formula & system & method & remark & interatomic distance from the attacked Ga center to the leaving-group O [angstrom] & distance between the attacked Ga and the O of the molecule [angstrom] & d(O_molecule–H_transferred) [angstrom] & O···H distance (leaving atom to transferred atom) [angstrom] \\
\hline
vitreous InGaZnO$_{4}$ & reaction Ga-O + H2O → Ga-OH + H-O of one molecule with one Ga-O bond, at one 1.84 Å bond picked for a low transition state and for a low product, with the attacked Ga bonded to 4 O, and the leaving O to 2 Ga and 1 Zn at angles of 111° and 123° to the bond, in the product & r2SCAN+rVV10 & a learned potential made the glass; other bonds change too; the molecule splits at another bond first; the attacked bond doesn't fully break & 1.93 & 1.98 & 2.20 & 0.97 \\